## Li3YAs2 (lithium yttrium arsenide), slab model of the (10-10) surface, ca. 11 Å thick, in the ordered crystal's own setting, outermost Li sites occupied by Na
DFT-r2SCAN results
electron affinity: 2.63 eV

## Sr2Sb2Te, slab model of the (101) surface, ca. 12 Å thick, in the ordered crystal's own setting, outermost Sb sites occupied by Bi
HSEsol+SOC results
electron affinity: 2.33 eV

## TlZnCl3 (thallium zinc chloride) (No. 12), (001) facet, film thickness 19.4 Å
DFT-HSE06 results
remark: doubtful: the cell may not be fully relaxed
electron affinity: 2.58 eV

## AlGa2AsSe3 (No. 8), (010) facet, film thickness 7.7 Å
DFT-HSE06 results
remark: doubtful: the cells may differ in a second way, such as a distortion that only some of them made, so their differences needn't come from the stated change
electron affinity: 3.91 eV

## intermetallic InGaBi2 (No. 122), (110) facet, film thickness 4.6 Å
r2SCAN+rVV10 results
electron affinity: 3.72 eV

## ZrSeHI (No. 160), nanosheet, 2-layer slab
HSE12s results
remark: doubtful
electron affinity: 2.46 eV

## Hf2Zr2TiSe10 (hafnium zirconium titanium selenide) (No. 8), nanosheet, 1-layer slab
HSE06+D3 results
electron affinity: 5.01 eV

## Rb2CaCl2I2 (I4/mmm), (100) surface, 5.3 Å film
DFT-HSE06 results
electron affinity: 1.53 eV

## BiGaO3 (P21/c), (001) surface, 3.8 Å film
mBEEF results
electron affinity: 2.54 eV

## ZnCd3Se3Te (No. 8), (010) facet, film thickness 6.4 Å
DFT-r2SCAN results
electron affinity: 3.75 eV

## RhClI2, tellurium replacing iodine in a sheet, 1 out of 16
DFT (LDA) results
remark: doubtful
electron affinity: 5.17 eV

## KAuBr3 (potassium gold bromide), slab model of the (100) surface, ca. 11 Å thick, in the ordered crystal's own setting, outermost Br sites occupied by I
BLYP+D3(BJ) results
electron affinity: 4.73 eV